DFT results

| Compound | Symmetry | System | Method | Remark | Bulk modulus B [GPa] | observed |
|---|---|---|---|---|---|---|
| MgIrAgIn | P-43m | - | MACE-MPA-0 (machine-learned potential) | - | 105 | - |
| Pt6Cu2Zn | Fmmm, orthorhombic | - | PET-OMat-S (machine-learned potential) | - | 201 | - |
| CoSi2 (cobalt disilicide) | C2/m, monoclinic | - | PET-OMat-S (machine-learned potential) | - | 150 | CoSi2 (Fm-3m): bulk modulus = 158 GPa (298 K, 660 Å film on Si(100), from fitted C11 and C12, Brillouin scattering) |
| NaCl-type lithium hydride | - | - | WC | - | 38 | bulk modulus = 32.35 GPa (298 K, adiabatic) |
| Rb2SeBr6 | Fm-3m, cubic | same cell size and shape as Rb2SeCl6 | GGA-PBEsol | - | 36 | - |
| Y3ZrO | Pm-3m | - | r²SCAN | - | 77 | - |
| Cu2NiAl2B2 | Cmmm, orthorhombic | - | SevenNet-l3i5 (machine-learned potential) | - | 153 | - |
| Ba2Cu2Cr2TeS5 | Pm, monoclinic | - | PET-OMat-S (machine-learned potential) | - | 56 | - |
| ZrNbMnFe | F-43m, cubic | - | GGA-PBEsol | - | 205 | - |
| NbCu3 | Pm-3m, cubic | - | MACE-MPA-0 (machine-learned potential) | - | 125 | - |
| V6GaRh | Pm-3, cubic | - | MACE-MPA-0 (machine-learned potential) | - | 160 | - |
| RbAg2TlSe2 | P-3m1, trigonal | - | PET-OMat-S (machine-learned potential) | - | 28 | - |
| BiSb3P4Te4 | P1, triclinic | - | vdW-DF2 | doubtful: it relaxed to a cell whose proportions differ from the given one's by over 8% | 14 | - |
| LiCu3 | Pm-3m, cubic | - | HSE | - | 84 | - |
| CsIF | I4/mmm, tetragonal | - | r²SCAN | - | 19 | - |
| B2 ScAg | Pm-3m, cubic | - | PET-OMAD-S (machine-learned potential) | - | 86 | - |
| KNaTa2O6 | Amm2, orthorhombic | - | GGA-PBEsol | - | 205 | - |
| GdCuAl4Ge2 | R-3m, rhombohedral | - | GGA-PBEsol | - | 86 | - |
| Li2WS4 | I-42m, tetragonal | - | rev-vdW-DF2 | - | 14 | - |
| Pt5CuP | P4/mmm, tetragonal | - | r²SCAN | - | 236 | - |
| SrSnS2 | Pmc21 | - | PET-OMAD-S (machine-learned potential) | - | 44 | - |
| Nb2Ir2GaBi | I-42d, tetragonal | - | MACE-MPA-0 (machine-learned potential) | - | 148 | - |
| PbLaPSe | R3m | - | GGA-PBEsol | - | 55 | - |
| Ca4Ni4Cd | C2/m | - | MACE-MPA-0 (machine-learned potential) | - | 45 | - |
| InAl3SbAs3 | P3m1, trigonal | - | r²SCAN | - | 65 | - |
| SrPbTe2 | P4/mmm, tetragonal | - | SG4 | - | 40 | - |
| C26H10N4Se4 | P-1, triclinic | - | SevenNet-0+D3(BJ) (machine-learned potential) | - | 11 | - |
| Ta3Ni | Pm-3n, cubic | same cell size and shape as Ta3Ru | GGA-PBEsol | - | 184 | - |
| TaMoCo6 | I4mm, tetragonal | - | EAM (force field) | - | 186 | - |
| Cu2ZnSiSe2Te2 | C2, monoclinic | - | PET-OMAD-S+D3(BJ) (machine-learned potential) | - | 70 | - |
| NbPt3 | I4/mmm, tetragonal | - | MACE-MPA-0 (machine-learned potential) | - | 274 | - |
| SrPdPt2O6 | Cmmm | - | MACE-MPA-0 (machine-learned potential) | - | 150 | - |